Computed values

SrH₂PbO₂Br₂ (Cm, No. 8), (010) face, film thickness 8.1 Å by HSE06 -> calculated smallest valence-to-conduction band gap at the same k-point 4.374 eV
TiPt₂Zn₂ (C2/m, No. 12), (001) face, film thickness 4.4 Å by LDA -> density of electronic states g(E) within roughly 0.2 eV on either side of the Fermi level 0.663 states/eV per atom
YMn2Pd9 (P4/mmm), Li substituting for Pd (site 2 of 4), 1 in 18 by r²SCAN (remark: not the ground state) -> density of electronic states g(E) within roughly 0.4 eV on either side of the Fermi level 0.591 states/eV per atom, spin polarization near the Fermi level -7.13 %, total magnetic moment per cell 18.2 μB, highest spin magnetic moment among all atomic sites 4.271 μB
HfTiV₂O₈ (Cmmm, No. 65), (010) face, film thickness 9.9 Å by HSE06 -> highest spin magnetic moment among all atomic sites 0.907 μB
BaRhBiO6 (P312) by HSE06 -> total magnetic moment per atom 0.22 μB per atom
TiNbO₄ (I4₁md, No. 109) by SevenNet-l3i5 (machine-learned potential) (remark: without LO-TO splitting) -> highest-frequency Γ mode without LO–TO splitting 580 cm^-1
Ba₄Zn₆TlGaSn₈ (I4̄2m, No. 121) by SOGGA11 -> density of electronic states g(E) within roughly 0.4 eV on either side of the Fermi level 0.296 states/eV per atom, energy relative to the composition-weighted average of Ba₂Zn₃GaSn₄ and Ba₂Zn₃TlSn₄ in their P4̄m2 forms -1.398 meV per atom
FrAg₂CuSe₂ (C2/m, No. 12) by r²SCAN -> calculated largest gap near EF 1.995 eV, calculated energy gap between occupied and unoccupied states 1.995 eV
MoAl₅ (R3̄c, No. 167), substitutional Si impurity at the Al site (next to 9 Al and 3 Mo), on 1 of 40 sublattice sites by r²SCAN -> density of electronic states g(E) within roughly 0.4 eV on either side of the Fermi level 0.268 states/eV per atom
Ca2PbI6 (P-31m) by r²SCAN+D3(BJ) -> unit-cell edge length a 7.836 Å, lattice parameter c 7.008 Å
CsSrBi (P4/nmm), (101) surface, 9.6 Å film by HSE06 -> surface energy γ 0.28 J m-2
MoPd9Ag2 (P4/mmm), In substituting for Ag, 1 in 4 by PBEsol -> density of electronic states g(E) within roughly 0.4 eV on either side of the Fermi level 0.934 states/eV per atom
Fe₆Co₃Ni₃Pt₂ (Amm2, No. 38) by SevenNet-0 (machine-learned potential) (remark: doubtful: it relaxed to a cell whose proportions differ from the given one's by over 8%) -> enthalpy of formation -0.02 eV per atom
Ca₂MoO₅ (I4mm, No. 107) by rev-vdW-DF2 -> median ħω of optical transitions 7.000 eV
BaSn₂Te₃ (P1̄, No. 2) by SG4 (remark: doubtful) -> effective mass of electrons 0.15 m₀
RuNbO₄ (P4̄2₁m, No. 113) by HSE06 (remark: without LO-TO splitting) -> highest-frequency Γ mode without LO–TO splitting 832 cm^-1
Pt₂Ag₃ (R3̄m, No. 166), (101̄1) face, film thickness 7.2 Å by MS-PBEl -> vacuum work function 4.65 eV
BaGa2Ge2 (I4/mmm), (100) surface, 13.4 Å film by PBEsol -> surface energy γ 0.60 J m-2
ZrFe3Ge2 (P63/mmc), Ni substituting for Fe (14-fold site), 1 in 18 by r²SCAN -> density of electronic states g(E) within roughly 0.4 eV on either side of the Fermi level 0.690 states/eV per atom, spin polarization near the Fermi level -17.82 %, total magnetic moment per cell 36.66 μB, highest spin magnetic moment among all atomic sites 2.837 μB
Ca₃Pd₂ (P4/mbm, No. 127), (100) face, film thickness 15.4 Å by MACE-MPA-0 (machine-learned potential) -> surface energy γ 0.67 J m-2
Hf₂ZrS₄Se₂, substitutional Nb impurity at the Zr site in a sheet, on 1 of 4 sublattice sites by HISS -> electron affinity 5.12 eV
CuHgSI (Pna2₁, No. 33), (100) face, film thickness 10.6 Å by PBEsol -> surface energy γ 0.17 J m-2
Mg₂CdY₃Cu₃ (Amm2, No. 38) by LDA -> density of electronic states g(E) within roughly 0.4 eV on either side of the Fermi level 0.805 states/eV per atom
TiRhCo₄ (F4̄3m, No. 216) by r²SCAN (remark: doubtful) -> density of electronic states g(E) within roughly 0.4 eV on either side of the Fermi level 0.976 states/eV per atom, spin polarization near the Fermi level -56.47 %, highest spin magnetic moment among all atomic sites 1.882 μB
Zr₄PtCu (I422, No. 97) by r²SCAN+SOC -> density of electronic states g(E) within roughly 0.2 eV on either side of the Fermi level 1.024 states/eV per atom
GaSb (R3̄m, No. 166) by PBEsol -> density of electronic states g(E) within roughly 0.4 eV on either side of the Fermi level 0.087 states/eV per atom
chalcopyrite AgAlTe₂, substitutional Fe impurity at the Al site, on 1 of 8 sublattice sites by r²SCAN+rVV10 -> ΔE_sub 1.65 eV
LiMnO₂ (Fddd, No. 70), substitutional Cd impurity at the Li site, on 1 of 8 sublattice sites by PBEsol -> total magnetic moment per cell 1 μB, highest spin magnetic moment among all atomic sites 3.476 μB
wolframite InTaO₄ (P2/c, No. 13), substitutional Ir impurity at the Ta site, on 1 of 4 sublattice sites by PBEsol -> total magnetic moment per cell 2 μB, highest spin magnetic moment among all atomic sites 0.850 μB
RuAl₅ (I4/mcm, No. 140) by LDA -> density of electronic states g(E) within roughly 0.4 eV on either side of the Fermi level 0.458 states/eV per atom
Mg₂Ag₃PdZn₂ (Fmmm, No. 69) by PET-OMat-S (machine-learned potential) -> enthalpy of formation -0.27 eV per atom
MgSO₄ (I4₁/amd, No. 141), (110) face, film thickness 4.7 Å by PBEsol -> surface energy γ 0.41 J m-2